| formula | symmetry | case | theory | remark | result |
|---|---|---|---|---|---|
| indium(III) phosphide (InP) | #216 | ordered alloy with tin at a site fraction x = 1/8 on the indium sublattice, neutral In7SnP8 cell of symmetry F-43m, in shear on (111) along [11-2], other stresses relaxed | r2SCAN | on a k-mesh that may miss the band edges | calculated band gap at 0% shear strain (highest occupied to lowest unoccupied level, zero if the dopant adds carriers) 0.00 eV; calculated band gap at 1.4% shear strain (highest occupied to lowest unoccupied level, zero if the dopant adds carriers) 0.00 eV; calculated band gap at 3.5% shear strain (highest occupied to lowest unoccupied level, zero if the dopant adds carriers) 0.00 eV; calculated band gap at 7% shear strain (highest occupied to lowest unoccupied level, zero if the dopant adds carriers) 0.00 eV; calculated band gap at 10.5% shear strain (highest occupied to lowest unoccupied level, zero if the dopant adds carriers) 0.00 eV; calculated band gap at 14% shear strain (highest occupied to lowest unoccupied level, zero if the dopant adds carriers) 0.00 eV |
| stannic oxide (SnO2) | #136 | mode I cleavage on (100), rutile-type structure, cut between atomic planes 0.53 Å apart, with O outermost on both sides | r2SCAN | on a k-mesh that may miss the band edges | calculated Eg with the two halves rigidly pulled apart by 1.05 Å 1.57 eV; calculated Eg with the two halves rigidly pulled apart by 1.4 Å 1.60 eV; calculated Eg with the two halves rigidly pulled apart by 1.9 Å 1.60 eV; calculated Eg with the two halves rigidly pulled apart by 2.6 Å 1.66 eV; calculated Eg with the two halves rigidly pulled apart by 3.6 Å 1.71 eV |
| scandium mononitride (ScN) | #225 | mode I cleavage on (211), cut between atomic planes 0.92 Å apart, with Sc and N outermost on both sides | r2SCAN | on a k-mesh that may miss the band edges | calculated Eg with the two halves rigidly pulled apart by 0.15 Å 0.60 eV; calculated Eg with the two halves rigidly pulled apart by 0.3 Å 0.54 eV; calculated Eg with the two halves rigidly pulled apart by 0.45 Å 0.45 eV; calculated Eg with the two halves rigidly pulled apart by 0.6 Å 0.33 eV; calculated Eg with the two halves rigidly pulled apart by 0.71 Å 0.24 eV; calculated Eg with the two halves rigidly pulled apart by 0.8 Å 0.16 eV |
| gallium antimonide (GaSb) | #216 | in tension along [221], other stresses relaxed | HSE06 on r²SCAN geometries | on a coarse k-mesh that may miss the band edges | band gap at the r2SCAN maximum stress 0.00 eV |
| silicon nitride (Si3N4) | #159 | α-Si3N4-type structure, in shear on (0001) along [11-20], other stresses relaxed | HSE06 on r²SCAN geometries | the indices depend on the axes' setting, which may be turned 180° about c from the usual one; on a coarse k-mesh that may miss the band edges | band gap at the r2SCAN maximum stress 2.60 eV |
| KTO (KTaO3) | #221 | cubic perovskite structure, in shear on (110) along [1-10], other stresses relaxed | HSE06 on r²SCAN geometries | past the first instability in r2SCAN; on a coarse k-mesh that may miss the band edges | band gap at the r2SCAN maximum stress 2.49 eV |
| boron arsenide (BAs) | #216 | under a constant hydrostatic pressure of 8 GPa, in tension along [100], other stresses relaxed, stress and strain counted from the hydrostatic state | HSE06 on r²SCAN geometries | on a coarse k-mesh that may miss the band edges | band gap at the r2SCAN maximum stress 0.00 eV |
| beryllium selenide (BeSe) | #216 | in tension along [110], other stresses relaxed | HSE06 on r²SCAN geometries | on a coarse k-mesh that may miss the band edges | band gap at the r2SCAN maximum stress 2.12 eV |
| zinc(II) oxide (ZnO) | #186 | wurtzite structure, in biaxial tension in (0001), equal strains in the plane, free along its normal | HSE06 on r²SCAN geometries | on a coarse k-mesh that may miss the band edges | band gap at the r2SCAN maximum stress 2.50 eV |
| aluminum oxide (Al2O3) | #167 | (01-12) cleavage with Si replacing Al atoms at the fracture plane, corundum-type structure, 2.05 Si per nm² or 1 per 2 primitive cells of the plane, neutral cell, cut between atomic planes 1.35 Å apart, with O outermost on both sides | r2SCAN | on a k-mesh that may miss the band edges | calculated Eg with the two halves rigidly pulled apart by 2.2 Å 1.59 eV |
| gallium(III) nitride (GaN) | #186 | cleavage along a (10-10) plane decorated with O interstitials, wurtzite structure, 1.51 O per nm² or 1 per 4 primitive cells of the plane, neutral cell, cut between atomic planes 1.84 Å apart, with Ga and N outermost on both sides | r2SCAN | on a k-mesh that may miss the band edges | calculated Eg with the two halves rigidly pulled apart by 0.25 Å 1.72 eV; calculated Eg with the two halves rigidly pulled apart by 0.45 Å 1.43 eV; calculated Eg with the two halves rigidly pulled apart by 0.65 Å 1.20 eV; calculated Eg with the two halves rigidly pulled apart by 0.9 Å 0.97 eV; calculated Eg with the two halves rigidly pulled apart by 1.4 Å 0.68 eV; calculated Eg with the two halves rigidly pulled apart by 2.2 Å 0.50 eV |